{"compound": "CoPtAl", "space_group": "F-43m, #216", "method": "SevenNet-0 (machine-learned potential)", "lowest optical phonon frequency at Γ (imaginary shown as negative) [cm⁻¹]": 153.8}
{"compound": "HfTaNb₂N₄", "space_group": "P3m1, #156", "method": "PET-MAD-S 1.6 (machine-learned potential)", "lowest optical phonon frequency at Γ (imaginary shown as negative) [cm⁻¹]": 102.8}
{"compound": "RuNiGe₂", "space_group": "P2₁, #4", "method": "SevenNet-0 (machine-learned potential)", "lowest optical phonon frequency at Γ (imaginary shown as negative) [cm⁻¹]": 72.71}
{"compound": "cubic Laves phase SrPd₂", "method": "PET-MAD-S 1.6 (machine-learned potential)", "lowest optical phonon frequency at Γ (imaginary shown as negative) [cm⁻¹]": 78.84}
{"compound": "Pt₇Au", "space_group": "Fm-3m, #225", "method": "EAM (force field)", "lowest optical phonon frequency at Γ (imaginary shown as negative) [cm⁻¹]": 61.46}
{"compound": "ScAl₄BN₆", "space_group": "P3m1, #156", "method": "SevenNet-0 (machine-learned potential)", "lowest optical phonon frequency at Γ (imaginary shown as negative) [cm⁻¹]": 76.30}
{"compound": "LuNbO₄", "space_group": "P2/c, #13", "method": "GGA-PBEsol", "lowest optical phonon frequency at Γ (imaginary shown as negative) [cm⁻¹]": 109.8, "orientationally averaged electronic relative permittivity εr,∞": 5.134, "mean long-wavelength refractive index": 2.266}
{"compound": "MgCd₂O₃", "space_group": "P-3m1, #164", "system": "biaxial ε∥ = +2%, (0001) plane", "method": "GGA-PBE", "lowest optical phonon frequency at Γ (imaginary shown as negative) [cm⁻¹]": 88.51}
{"compound": "2H-MoTe2", "space_group": "P63/mmc", "system": "at 0.5 GPa", "method": "rev-vdW-DF2", "lowest optical phonon frequency at Γ (imaginary shown as negative) [cm⁻¹]": 26.32}
{"compound": "SiGe", "space_group": "P3m1", "system": "+3% biaxial strain in the (0001) plane, other dimensions held", "method": "Tersoff (force field)", "lowest optical phonon frequency at Γ (imaginary shown as negative) [cm⁻¹]": 75.18}
{"compound": "orthorhombic ZnSb", "space_group": "Pbca", "system": "+2% uniaxial strain along [100], other dimensions held", "method": "r²SCAN", "lowest optical phonon frequency at Γ (imaginary shown as negative) [cm⁻¹]": 42.18}
{"compound": "TiCo₂Al", "space_group": "P4/mmm, #123", "system": "-2.4% uniaxial deformation along [001]", "method": "LDA", "lowest optical phonon frequency at Γ (imaginary shown as negative) [cm⁻¹]": 204.6}